N diffusion into the Ru(10-10) surface (7 N adatoms per cell (10.1 per nm²), the least tightly bound one going from its lowest-energy adsorbed state to its lowest-energy absorbed state up to 2.15 Å deep, the rest staying on the surface) was studied in rev-vdW-DF2 (remark: not checked against measurements; metastable, as a structure with two adatoms bonded lies lower; the saddle leads to a state with another adatom moved), where its overall barrier (without zero-point energy) equals 0.90 eV, its zero-point correction to the barrier equals -0.02 eV and its rate prefactor (300 °C) equals 8.1e+12 s⁻¹.
Within DFT (r2SCAN), Si at the Σ5(001) twist GB in fcc Cu (sitting substitutionally on Cu positions, solute excess counted as 3.13 solute atoms per nm²) (remark: the solute changed the boundary's structure) is found to have a shortest Si-Cu distance of 2.31 Å, a Bader charge of the Si solute of 0.20 e and an expansion normal to the boundary, relative to the clean one of 0.01 Å.